First-principles data

Rb2SeCl4IBr [I4mm] by DFT (PBEsol) -> mean electronic relative permittivity 4.299, long-wavelength refractive index (mean over directions) 2.073
anatase (TiO2), [001]–[100] shear strain: +4.5% by DFT-LDA -> mean electronic relative permittivity 6.742, long-wavelength refractive index (mean over directions) 2.596 [expt.: unstrained TiO2 (anatase, I41/amd): electronic permittivity 6.25 (at 600 nm), refractive index 2.52 (mean index)]